CuFRaTe (space group P4/nmm)
functional: DFT-PBEsol
calculated band gap: 0.72 eV

BeAl3ZrO3(BO3)3 (space group R32)
functional: DFT-HSE06
calculated direct band gap: 4.07 eV

S2Zr3 (space group R32)
functional: DFT-r2SCAN
heat of formation: -1.23 eV per atom

O6ThTi2 (space group C2/m)
functional: an independent-particle absorption spectrum (r2SCAN, shifted to HSE06's gap)
optical absorption coefficient α at 589 nm: 0.00 per μm
refractive-index anisotropy at 589 nm: 0.044
calculated absorption onset offset E_onset − E_g: 0.28 eV

AgAuCl2 (space group Pccm)
functional: vdW-DF-cx
magnetic moment: 0.00 μ_B/atom

Bi2CdS4 (space group Fd-3m)
functional: r2SCAN+D4
heat of formation: -0.52 eV per atom

Cl2HK (space group I4/mcm)
functional: the static χ⁽²⁾, static, by perturbation theory
maximum co-polarised NLO coefficient d in the static limit: 0.00 pm/V
powder-averaged static SHG coefficient: 0.00 pm/V

TaOBr2 (space group C2/m), temperature: 300
functional: Boltzmann equation in r2SCAN+rVV10
orientation-averaged phonon thermal conductivity at room temperature from r²SCAN Boltzmann transport calculations: 9.31 W/(m·K)
minimum over directions of the lattice thermal conductivity κ_l at room temperature from r2SCAN Boltzmann transport: 0.87 W/(m·K)
lattice thermal conductivity anisotropy κ_max/κ_min at room temperature (dispersion-corrected r2SCAN): 16.4
mean relative phonon linewidth at room temperature (dispersion-corrected r2SCAN): 1.5 %
coherence fraction κ_C/(κ_P + κ_C) at room temperature from r2SCAN BTE calculations: 2 %